First-principles data

We ran HSE06 on Y6Te5S (#12) and found that its calculated E_g^SOC is 0.00 eV.

When LaRuGeN (#129) is calculated with r²SCAN, the mean La Bader volume is 20.8 Å^3, the mean Ru Bader volume is 18.5 Å^3, the mean Ge Bader volume is 13.9 Å^3 and the mean N Bader volume is 16.5 Å^3.